Q: What does GGA-PBEsol give for trigonal ScInGaN<sub>3</sub> in #156 (+2.25% (0001) biaxial strain, out-of-plane dimension fixed)?
A: The strain-induced change in total energy is 16.21 meV per atom.

Task: estimate the r²SCAN result for γ-titanium aluminide (ε<sub>biax</sub> = -3% in the (001) plane) (remark: doubtful).
Answer: strain-induced change in total energy 16.97 meV per atom

Q: What does GFN1-xTB (tight binding) give for omega-phase titanium (under uniaxial strain of -0.5% in the [1-100] direction)?
A: The strain-induced change in total energy is 0.095 meV per atom and the uniaxial stress (+ tensile, − compressive) is -0.876 GPa.

Task: estimate the PET-OMAD-S (machine-learned potential) result for B3 aluminum phosphide (+2% [111] uniaxial strain, lateral dimensions fixed).
Answer: strain-induced change in total energy 3.970 meV per atom and uniaxial stress (+ tensile, − compressive) 3.068 GPa